Computed values

compound, system, theory, remark, result
"tetragonal (P42/nmc) phase of HfO2 doped with Gd on 12.5% of cation sites, with 3.12% of the O sites vacant for charge compensation", "epitaxially strained to the (001) plane of the polar phase at +2% biaxial strain, in its own lowest-energy orientation, single Hf28Gd4O62 SQS", r2SCAN+rVV10, "the tetragonal cell is distorted, and is tetragonal only on average", mean Bader charge of Gd 2.21 e; mean Bader charge of Hf 2.72 e; mean Bader charge of O -1.37 e
tetragonal (P42/nmc) ZrO2 with Gd on 6.25% of the cation sites and compensating vacancies on 1.56% of the O sites, "stress-free, one quasi-random Zr30Gd2O63 cell", r2SCAN+rVV10, -, mean Bader charge of Gd 2.22 e; mean Bader charge of Zr 2.69 e; mean Bader charge of O -1.35 e
"polar orthorhombic (Pca21) Hf0.5Zr0.5O2 with Gd on 6.25% of the cation sites, Ge on 3.12% of the cation sites and compensating vacancies on 1.56% of the O sites", "stress-free, one quasi-random Zr15Hf14Gd2GeO63 cell", r2SCAN+rVV10, -, mean Bader charge of Gd 2.21 e; mean Bader charge of Hf 2.73 e; mean Bader charge of Zr 2.69 e; mean Bader charge of Ge 2.48 e; mean Bader charge of O -1.35 e
P21/c monoclinic phase of HfO2 with Gd dopants on 6.25% of cation sites and Nb co-dopants on 6.25%, "fully relaxed, single Hf28Gd2Nb2O64 SQS", r2SCAN+rVV10, -, mean Bader charge of Gd 2.19 e; mean Bader charge of Hf 2.72 e; mean Bader charge of Nb 2.88 e; mean Bader charge of O -1.35 e
polar Pca2₁ phase of HfO2 with 6.25 cat.% Gd and compensating vacancies on 1.56% of O sites, "(001) film, +3% epitaxial strain, one Hf30Gd2O63 SQS supercell", r2SCAN+rVV10, -, mean Bader charge of Gd 2.21 e; mean Bader charge of Hf 2.73 e; mean Bader charge of O -1.37 e
polar Pca2₁ phase of Hf0.5Zr0.5O2 with 6.25 cat.% Gd and compensating vacancies on 1.56% of O sites, "epitaxially strained to the (111) plane of the polar phase at +1% biaxial strain, in its own lowest-energy orientation, single Hf15Zr15Gd2O63 SQS", r2SCAN+rVV10, -, mean Bader charge of Gd 2.20 e; mean Bader charge of Hf 2.73 e; mean Bader charge of Zr 2.69 e; mean Bader charge of O -1.36 e
"P21/c Hf0.5Zr0.5O2 co-doped with 3.12% Gd and 3.12% Sc on the cation sublattice, charge-compensated by vacancies on 1.56% of O sites", "fully relaxed, single Hf15Zr15GdScO63 SQS", r2SCAN+rVV10, -, mean Bader charge of Gd 2.20 e; mean Bader charge of Hf 2.72 e; mean Bader charge of Zr 2.68 e; mean Bader charge of Sc 2.09 e; mean Bader charge of O -1.35 e
"antipolar Pbca phase of ZrO2 with 6.25% of the cations replaced by Gd, another 3.12% by Si and 1.56% of the O atoms removed for charge compensation", "fully relaxed, single Zr29Gd2SiO63 SQS", r2SCAN+rVV10, -, mean Bader charge of Gd 2.21 e; mean Bader charge of Zr 2.68 e; mean Bader charge of Si 3.30 e; mean Bader charge of O -1.36 e